DFT results

formula	system	theory	remark	result
originally adsorbate-free Si(111) in the (2×2) adatom/rest-atom reconstruction, with 7.8 F nm⁻² added by adsorption	surface area of 1.53 nm² per cell	r²SCAN+rVV10	a rebuilt layer, which a real surface needn't reach; from a provisional projection	baseline mean ICOHP per surviving Si–Si back bond, prior to modification, surface Si that goes on to bond 1 added F -5.12 eV; average back-bond ICOHP to Si after surface modification (unbroken bonds, surface Si with 1 added F) -5.61 eV
C54-TiSi₂(001), restructured from the clean surface, after adsorbing 15.3 Br per nm²	surface area of 1.57 nm² per cell	r²SCAN+rVV10	a lower structure may exist; a rebuilt layer, which a real surface needn't reach; from a provisional projection; r2SCAN+rVV10's magnetism here may be an artefact	pre-modification ⟨ICOHP(Ti–Si)⟩ over unbroken backbonds of outward-displaced surface Ti coordinated by 4 added Br -2.03 eV; mean ICOHP of unbroken Ti–Si backbonds after surface modification (lifted surface Ti bound to 4 added Br) -1.37 eV